Simulation summary

- amorphous SiO2 surface of 4.1 OH/nm² carrying the O-WF5* product of the WF6 step O-H* + WF6 → O-WF5* + HF, reaction WF5* + H2 → WHF4* + HF, 1.45 nm² cell, gas at 10 Pa: transition-state theory on HSE06-D3(BJ)//r²SCAN+rVV10 (remark: not checked against measurements; one patch of a glass that a learned potential made; the reference surface relaxed to a lower form; the slab has a lower form) log10 of the net rate per site in s⁻¹ at 150 °C, ignoring competing reactions -17.6, log10 of the net rate per site in s⁻¹ at 250 °C, ignoring competing reactions -13.8, log10 of the net rate per site in s⁻¹ at 350 °C, ignoring competing reactions -11.3, log10 of the net rate per site in s⁻¹ at 450 °C, ignoring competing reactions -9.4
- amorphous Si3N4 with 4.3 NH2 and 4.3 NH per nm², reaction RuCpEt(CO)2 → RuC9H10O2* (in which the surface's Si-N bond parts; RuCpEt(CO)2 = dicarbonyl(cyclopentadienyl)(ethyl)ruthenium) at a full inhibitor layer of acetylacetone (enol) (bound by Hacac + NH2* → C5H7O2* + NH3; 3.4 per nm²), less one molecule per cell,, 1.16 nm² cell, gas at 10 Pa: transition-state theory on ωB97M-V//r²SCAN+rVV10 (remark: not checked against measurements; its edge-sharing tetrahedra may be unusually reactive; one patch of a glass that a learned potential made; the product can fall back, so it assumes a further step that takes 1 s; the slab has a lower form; with estimated vibrations) log10 of the net rate per site in s⁻¹ at 150 °C, ignoring competing reactions -24.1, log10 of the net rate per site in s⁻¹ at 250 °C, ignoring competing reactions -22.5, log10 of the net rate per site in s⁻¹ at 350 °C, ignoring competing reactions -21.3
- clean tungsten (110) surface, reaction Hf(NMe2)4 → C8H23HfN4* + H* (by C-H scission; Hf(NMe2)4 = tetrakis(dimethylamido)hafnium) at a full inhibitor layer of butanoic acid (bound by nPrCOOH → C4H7O* + O* + ½ H2; 4.0 per nm²), less one molecule per cell,, 1.48 nm² cell, gas at 10 Pa: transition-state theory on rev-vdW-DF2//r²SCAN+rVV10 (remark: not checked against measurements; assumes that the H is carried off; with estimated vibrations) log10 of the net rate per site in s⁻¹ at 150 °C, ignoring competing reactions 2.0, log10 of the net rate per site in s⁻¹ at 250 °C, ignoring competing reactions 0.3, log10 of the net rate per site in s⁻¹ at 350 °C, ignoring competing reactions -0.8
- clean ruthenium (0001) surface, reaction [C3H9OSi]* + Hf(NMe2)4 → NMe2* + [C3H9OSi]Hf(NMe2)3* (Hf(NMe2)4 = tetrakis(dimethylamido)hafnium) at a full inhibitor layer of methoxytrimethylsilane (bound by SiMe3(OMe) → SiC4H11O* + ½ H2; 2.5 per nm²), 1.57 nm² cell, gas at 10 Pa: transition-state theory on optB88-vdW//r²SCAN+rVV10 (remark: not checked against measurements; from a constrained structure, not a true saddle; the product can fall back, so it assumes a further step that takes 1 s; with estimated vibrations) log10 of the net rate per site in s⁻¹ at 150 °C, ignoring competing reactions -21.1, log10 of the net rate per site in s⁻¹ at 250 °C, ignoring competing reactions -20.9, log10 of the net rate per site in s⁻¹ at 350 °C, ignoring competing reactions -20.7
- amorphous HfO2 surface bearing 6.7 OH groups per nm², reaction [C4H9S]* + HfI4 → I* + [C4H9S]HfI3 at a full inhibitor layer of butanethiol (bound by BuSH + OH* → C4H9S* + H2O; 3.3 per nm²), less one molecule per cell,, 1.19 nm² cell, gas at 10 Pa: transition-state theory on HSE06-D3(BJ)//r²SCAN+rVV10 (remark: not checked against measurements; from a constrained structure, not a true saddle; in the adsorbed product the ligand only bridges to the surface; one patch of a glass that a learned potential made; with estimated vibrations) log10 of the net rate per site in s⁻¹ at 150 °C, ignoring competing reactions -0.5, log10 of the net rate per site in s⁻¹ at 250 °C, ignoring competing reactions -0.4, log10 of the net rate per site in s⁻¹ at 350 °C, ignoring competing reactions 2.3
- amorphous Al2O3 surface bearing 7.2 OH groups per nm², reaction W(CO)6 → W(CO)5* + CO at a full inhibitor layer of aniline (bound by aniline + OH* → C6H6N* + H2O; 4.5 per nm²), 1.11 nm² cell, gas at 10 Pa: transition-state theory on optB88-vdW//r²SCAN+rVV10 (remark: not checked against measurements; from a constrained structure, not a true saddle; one patch of a glass that a learned potential made; the final products' energy is unknown; the slab has a lower form; with estimated vibrations) log10 of the net rate per site in s⁻¹ at 150 °C, ignoring competing reactions -82.7, log10 of the net rate per site in s⁻¹ at 250 °C, ignoring competing reactions -67.0, log10 of the net rate per site in s⁻¹ at 350 °C, ignoring competing reactions -56.4